First-principles data

HSE06+SOC predicts that conduction-band electrons in 3R-WS2 has a highest power factor over relaxation time (300 K) of 23 ×10¹⁰ W/(m K² s), a highest power factor over relaxation time (600 K) of 65 ×10¹⁰ W/(m K² s) and a highest power factor over relaxation time (900 K) of 110 ×10¹⁰ W/(m K² s).
PBEsol predicts that MnCu4In (P63mc, #186) has a plasma energy (carriers by spin, majority) of 4.2 eV, a states at Fermi level (carriers by spin, majority) of 0.18 per eV per atom, an electron phonon coupling lambda (carriers by spin, majority) of 0.32, a transport electron phonon coupling (carriers by spin, majority) of 0.32, a plasma energy (carriers by spin, minority) of 1.0 eV and a states at Fermi level (carriers by spin, minority) of 0.062 per eV per atom.
HSE06+SOC predicts that AlB2-type MgB2 has a undoped Seebeck coefficient (300 K) of 3 μV/K, a undoped Seebeck coefficient (600 K) of 5 μV/K and a undoped Seebeck coefficient (900 K) of 8 μV/K.
r²SCAN predicts that Sr7CaPd2O12 (R32, #155) (600 K) has a frequency below which heat is carried in 100 nm grains (50%) of 70 cm-1 and a frequency below which heat is carried in 100 nm grains (90%) of 191 cm-1.
r²SCAN+U+rVV10 predicts that Ni(BF4)2 (C2/c, #15) has an isochoric specific heat at 298 K of 0.803 J/(g K).
r²SCAN predicts that CsLaP4O12 (P21, #4) has an elastic constant (C46) of 4.2 GPa.
r²SCAN gives Zr5ZnSb3 (P63/mcm, #193) a rms displacement along one axis at 0 K (Zr) of 0.036 Å, a rms displacement along one axis at 0 K (Zn) of 0.042 Å and a rms displacement along one axis at 0 K (Sb) of 0.034 Å.
r²SCAN predicts that Y2ScN3 (P-3m1, #164) (600 K) has a lattice thermal conductivity within one 100 nm grain (a) of 5.0 W/(m K), a lattice thermal conductivity within one 100 nm grain (b) of 5.0 W/(m K) and a lattice thermal conductivity within one 100 nm grain (c) of 4.4 W/(m K).